DFT results

low-density a-InGaZnO4 (ρ = 5.53 g/cm³), O atom (bonded to 1 Ga and 2 Zn; 3.51 Å from the defect) at an O vacancy holding one H (charge -1; as H on metal; the missing O was bonded to 1 In and 2 Zn; nearest metals Zn at 1.2 Å, In at 1.9 Å, Zn at 2.1 Å, Ga at 3.1 Å and Zn at 3.7 Å) / r²SCAN (remark: such values missed their lab check; a learned potential made the glass; metals trap two of the electrons, and in HSE06 such forms are almost never as stable as charge +1; includes a lasting rearrangement of the glass) / ¹⁷O quadrupolar coupling constant C_Q: 5.38 MHz / ηQ: 0.44